First-principles data

compound, system, theory, remark, energy relative to the antipolar Pbca film [meV per formula unit]
tetragonal P42/nmc ZrO2 with Al substituting 6.25% of the cation sites and charge-compensating vacancies on 1.56% of the O sites, "on a (111) polar-phase template at -3% epitaxial strain, in its own energetically favored orientation, one Zr30Al2O63 quasirandom configuration", HSE06 on r2SCAN+rVV10 geometries, the same calculation in r2SCAN+rVV10 missed its lab check, -49.9
tetragonal (P42/nmc) HfO2 with Al on 6.25% of the cation sites and compensating vacancies on 1.56% of the O sites, "clamped to the polar phase's (111) plane at -3% biaxial strain, in its own lowest orientation, one quasi-random Hf30Al2O63 cell", r2SCAN+rVV10, "this method missed its lab check; the tetragonal cell is distorted, and is tetragonal only on average", -30.5